SnSSe, ultrathin sheet, ε_biax = +1% in plane by HSE06@PBE -> E_vac − E_CBM 5.1 eV
AlGa₂N₃ (space group Cm), (100) plane strained biaxially by +3% by GGA-PBEsol -> effective mass of electrons 0.20 mₑ
15R-SiC (space group R3m) by GGA-PBE -> lattice parameter a 3.094 Å, c lattice constant 37.97 Å, ρ 3.172 g/cm3, average nearest-neighbor distance ⟨dNN⟩ 1.895 Å, minimum nearest-neighbour distance for Si 1.894 Å [measured: a = 3.07 Å (15R, 298 K), density 3.21 g/cm³ (15R)]
MoSeTe (space group R3m) by PBE+D3(BJ) -> atomic volume 22 Å^3/atom
BiSbSTe₂ (space group R3m) by optB88-vdW -> bulk modulus B 30 GPa
Al₂GaN₃ (space group P3m1), (0001) plane strained biaxially by +1% by SCAN -> effective mass of electrons 0.29 mₑ
diamond (C), +2% (001) biaxial strain, out-of-plane dimension fixed by CHGNet 0.3.0 (machine-learned potential) (remark: without LO-TO splitting) -> highest phonon wavenumber at q = 0 (without LO–TO splitting) 988 cm-1 [measured: unstrained C (diamond, Fd-3m): highest zone-centre phonon 1332 cm⁻¹ (single crystal, T2g, Raman)]
CuNi (space group I4₁/amd), +2.25% (001) biaxial strain, out-of-plane dimension fixed by WC -> total density of states (TDOS) at EF 1.075 states/eV per atom, ⟨vF⟩ 1.886 10⁵ m/s
SiGe (space group P6₃/mmc) by GFN1-xTB (tight binding) -> atomic volume 19 Å^3/atom
Cu₃YLa₂O₆ (space group C2/m) by MACE-MPA-0+D3(BJ) (machine-learned potential) -> bulk modulus B 110 GPa
AuPt (space group R3̄m), +1.6% (0001) biaxial strain, out-of-plane dimension fixed by EAM (force field) -> E(ε) − E(0) 11.34 meV per atom, average in-plane stress (tensile positive) 6.065 GPa
CuCoMnF6 (space group P-31c) by r²SCAN -> maximum spin magnetic moment on a single atom 4.520 μ_B
Cd₂SSe (space group P3m1), +0.5% [0001] uniaxial strain by GGA-PBEsol -> lattice parameter a 4.197 Å, c lattice constant 6.900 Å, ρ 5.299 g/cm3, average nearest-neighbor distance ⟨dNN⟩ 2.549 Å, shortest Cd–neighbor distance in the first coordination shell 2.523 Å, longest center-to-vertex distance in the Cd coordination polyhedron 2.638 Å
Au₄N₃Br₃ (space group C2) by PET-MAD-S 1.6 (machine-learned potential) -> lowest q = 0 optical phonon frequency ν_opt (minus sign if imaginary) -128.7 cm-1
HfCa₄N₄ (space group P1̄), +2% (100) biaxial strain, out-of-plane dimension fixed by r²SCAN -> average nearest-neighbor distance ⟨dNN⟩ 2.244 Å, shortest N–neighbor distance in the first coordination shell 2.063 Å, longest center-to-vertex distance in the N coordination polyhedron 2.091 Å
Zn₇S₆Se (space group Imm2), (001) plane strained biaxially by -0.5% by DFT-LDA -> atomic volume 19 Å^3/atom
GeI₂, ultrathin sheet by GGA-PBE -> ionisation energy 6.0 eV
CsBrF (space group I4/mmm), (001) plane strained biaxially by +0.75% by GGA-PBEsol -> calculated direct band gap 2.680 eV
AlFeO₃ (space group R32), pressure: 6 GPa by rigid-ion Morse (force field) -> lowest q = 0 optical phonon frequency ν_opt (minus sign if imaginary) 235.7 cm-1
In3Al3PAs5 (space group Cm) by GGA-PBEsol -> calculated direct band gap 0.716 eV
SnCuAu₂ (space group P3m1) by PET-OMat-S (machine-learned potential) -> second-order elastic constant C11 85.12 GPa, second-order elastic constant C12 86.10 GPa, second-order elastic constant C13 87.91 GPa, second-order elastic constant C33 154.0 GPa, second-order elastic constant C44 20.71 GPa
Cr3Co4B7 (space group Cmcm) by GGA-PBE -> maximum spin magnetic moment on a single atom 1.750 μ_B
Zn₅La (space group P6/mmm) by GGA-PBEsol -> lattice parameter a 5.359 Å, c lattice constant 4.202 Å, ρ 7.401 g/cm3, average nearest-neighbor distance ⟨dNN⟩ 2.690 Å [measured: a = 5.427, c = 4.225 Å (CaCu5 type)]
Mg2Zn4SSe5 (space group P3m1) by GGA-PBE -> static dielectric constant κ 9